DFT results

Interstitial H in CsCuO (Cmcm) was studied in r²SCAN+rVV10, against HSE06's band edges, where its donor ionisation energy (EC − ED) equals 1.13 eV, its Hi acceptor level above the VBM equals 1.28 eV and its deepest defect level measured from the nearest band edge equals 1.07 eV.
Within r²SCAN+rVV10, the vacancy-ordered double perovskite Cs2SnCl6(111) surface is found to have a surface energy per unit area of 0.16 J/m².
Within r2SCAN, the hexagonal RhB(10-12) surface is found to have a WF of 4.99 eV.
Y2NiSi2 (C2/m) was studied in r2SCAN, where its volume per atom equals 18.9 Å3/atom.